{"compound": "Mg segregated at the Σ3 (112)[11̄0] symmetric tilt grain boundary in fcc Ir", "system": "solute on the Ir site 0.5 Å away from the interface plane, boundary area of 0.72 nm² per solute atom", "method": "r²SCAN", "remark": "this method missed its lab check", "E_seg relative to a substitutional site in bulk Ir (negative if bound) [eV]": 0.05}